First-principles data

Ge$_2$SiSn (P$\bar{4}$m2) | rVV10 (remark: doubtful: it includes the strain energy of another functional's geometry) | heat of formation: 0.1 eV per atom
Bi2FeAlO6 (R3) | rSCAN (remark: doubtful: it includes the strain energy of another functional's geometry) | heat of formation: -1.9 eV per atom
Cu$_2$Fe$_4$Nd$_2$P$_5$ (I4/mmm) | PBE | heat of formation: -0.7 eV per atom
BaNb$_5$O$_{16}$V (Amm2) | PBE+U | heat of formation: -2.9 eV per atom
O$_5$SnW (I4mm) | PBEsol | heat of formation: -1.7 eV per atom
Mg$_3$Sc (P6$_3$/mmc) | PET-MAD-S 1.6 (machine-learned potential) | heat of formation: 0.2 eV per atom
Ge$_4$Ni$_2$PdPt (Pm) | vdW-DF-C09 (remark: doubtful: it includes the strain energy of another functional's geometry) | heat of formation: -0.3 eV per atom
GaNa$_3$O$_3$ (C2/m) | PBEsol | heat of formation: -1.7 eV per atom
Cd$_4$S$_2$SeTe (Cmmm) | PET-OMAD-S (machine-learned potential) | heat of formation: -0.4 eV per atom
KLaZr2O6 (Amm2) | PBE (remark: doubtful) | heat of formation: -3.2 eV per atom
Pb$_4$SiSn (P3m1) | PBE | heat of formation: 0.3 eV per atom
AsNa$_2$O$_6$Ta (R$\bar{3}$) | PBEsol (remark: doubtful: it includes the strain energy of another functional's geometry) | heat of formation: -2.1 eV per atom